First-principles data

* W2O3N2 in No. 59: r2SCAN atomic volume 13 A^3/atom
* 2H-GaAs: HSE06 enthalpy of formation -0.4 eV atom⁻¹ [measured: GaAs (F-43m): formation enthalpy -71 kJ/mol (298 K)]
* SbF3 in No. 40: r²SCAN+D4 density ρ 4.65 g/cc, energy above the convex hull of competing phases -80 meV atom⁻¹ [measured: density 4.379 g/cm³ (orthorhombic, 294 K)]
* CaPtN in No. 123, wavelength: 633, thickness: 10: PBEsol, from the optical spectrum plasma frequency of the conduction electrons 5.67 eV
* Ti6HgIn in Pm-3: r2SCAN density ρ 7.10 g/cc, energy above the convex hull of competing phases 10 meV atom⁻¹, DOS at the Fermi level 0.54 per eV per atom
* CsCuCd2Te3 in No. 40, compare: mixture: RPBE V0 (RPBE) 37.65 A^3/atom, ΔEf (RPBE) -0.523 eV atom⁻¹
* LuTa2B6 in No. 191: r2SCAN enthalpy of formation -0.8 eV atom⁻¹
* CoSi in No. 189: PBEsol ρ(300 K) for 8 nm × 8 nm wire 3.7 μΩ·cm
* PtGeTe3 in No. 160: optB86b-vdW total magnetic moment per atom 0.0 Bohr magnetons per atom
* Mo2CF2 in No. 164: vdW-DF-cx atomic volume 12 A^3/atom
* Ca2SBr2 in No. 166: r²SCAN+rVV10 density ρ 3.22 g/cc, energy above the convex hull of competing phases 9 meV atom⁻¹, atomisation energy per atom 4.46 eV atom⁻¹
* WOCl4 in I4: r²SCAN+rVV10 enthalpy of formation -1.4 eV atom⁻¹ [measured: formation enthalpy -671.1 kJ/mol (tetragonal, 298 K)]
* PdP2Br4 in No. 71: rev-vdW-DF2 total magnetic moment per atom 0.0 Bohr magnetons per atom
* BiSb in No. 166: r2SCAN total magnetic moment per atom 0.0 Bohr magnetons per atom
* Na2CaZrF8 in No. 82: r²SCAN, of the electrons alone, at long wavelengths RI 1.470, linear birefringence 0.017
* LaV2B6 in No. 71: r2SCAN enthalpy of formation -0.7 eV atom⁻¹
* YBF in R-3m: r²SCAN+rVV10 total magnetic moment per atom 0.0 Bohr magnetons per atom
* Dy3S4 in No. 220: r2SCAN (remark: 4f moments left out) total magnetic moment per atom 0.0 Bohr magnetons per atom
* Na3As in No. 194: r2SCAN density ρ 2.42 g/cc, energy above the convex hull of competing phases -243 meV atom⁻¹, atomisation energy per atom 2.08 eV atom⁻¹ [measured: density 2.37 g/cm³ (Na3As type, X-ray density)]
* SbOBr in C2/m, temperature: 800: PET-MAD corrected by r²SCAN+D4 average linear CTE (300–800 K, MD with a DFT-corrected MLIP) 26.5 ppm/°C, difference between the largest and smallest axial thermal expansion coefficients over 300–800 K from molecular dynamics with a DFT-corrected potential 15.8 ppm/°C
* ZnICl in I212121: DD-r²SCANH with spin-orbit coupling calculated energy gap 5.7 eV
* LaMgAs in No. 129: r2SCAN density ρ 4.84 g/cc, energy above the convex hull of competing phases 273 meV atom⁻¹, atomisation energy per atom 3.79 eV atom⁻¹, DOS at the Fermi level 0.33 per eV per atom
* RbTlBaCr2O8 in No. 160: r²SCAN+rVV10 modulus of rigidity 16.4 GPa, Young's modulus of elasticity 43.9 GPa
* NaLiO in P63/mmc: vdW-DF3-opt2 total magnetic moment per atom 0.0 Bohr magnetons per atom